formula; symmetry; functional; remark; result
AlInSrTeSe3; Aem2; DFT (r2SCAN); -; V/N 30.8 Å³/atom
CsRbAuBi; Ama2; DFT (r2SCAN); doubtful; "average high-frequency dielectric constant 7.205; directionally averaged long-wavelength refractive index 2.684"